- complex of added hydrogen and a trivalent carbon center (back-bonded to three Si) near the interface in SiO2-covered 4H-SiC(11-20), distance 0.9 Å from interface 1 into 4H-SiC: HSE (remark: one site in one model; shallow levels aren't counted; a lower structure may be missing) lowest-energy charge state throughout the 4H-SiC gap 0.00 e